DFT results

Calculations on the (010) facet of Zn<sub>6</sub>TiZr<sub>5</sub> (space group Cmmm, no. 65) (t<sub>film</sub> = 13.8 Å) with r2SCAN+rVV10 yield a surface energy of 2.05 J/m^2.
With PET-MAD-S 1.6 (machine-learned potential), we obtain for the (001) surface of RbAuBr4 (space group P21/c) (17.5 Å film) a surface energy of 0.11 J/m^2.
With DFT-r2SCAN, we obtain for the (110) facet of AgAuMn (space group I4mm, no. 107) (t<sub>film</sub> = 4.7 Å) a surface energy of 1.01 J/m^2.
Calculations on the (010) surface of Cd2Hg3STe4 (space group Cm) (6.8 Å film) with optPBE-vdW (remark: doubtful: it includes the strain energy of another functional's geometry) yield a surface energy of 0.28 J/m^2.